Calculated properties

crystal & space group & case & functional & energy difference ΔE with respect to the unstrained lattice [meV/atom] & mean in-plane stress σ∥ (positive = tensile) [GPa] \\
\hline
LaTaO4 & Cmc21 & +3% biaxial strain in the (100) plane, other dimensions held & SG4 & 16.66 & 6.431 \\
NaAg4Br5 & I4/mmm & ε_biax = -0.8% in the (001) plane & DFT (r2SCAN) & 0.637 & -0.534 \\